At the rigid-ion Morse (force field) level, the zirconium(IV) silicate (110) surface (space group F-43m) (8.8 Å film) shows a surface energy of 1.49 J/m2.